Computed values

- SrMg2PAs (Cm): vdW-DF average volume per atom 25.4 Å³ per atom
- CsF6GaSn (P1): PET-MAD-S 1.6+D3(BJ) (machine-learned potential) average volume per atom 17.7 Å³ per atom
- Cd2S3SeZn2 (R3m): HSE average volume per atom 23.5 Å³ per atom
- CaAg2Si2 (I4/mmm): rSCAN average volume per atom 19.0 Å³ per atom
- MoTa4 (R-3m), +2.25% uniaxial deformation along [11-20]: HSE average volume per atom 17.6 Å³ per atom
- CuGaMg2Se4 (I-42m): PET-OMAD-S (machine-learned potential) average volume per atom 23.7 Å³ per atom
- Br5ITl2Zr (I4mm): r²SCAN average volume per atom 35.6 Å³ per atom
- Ga3InN4 (Pm): PET-OMAD-S (machine-learned potential) average volume per atom 12.4 Å³ per atom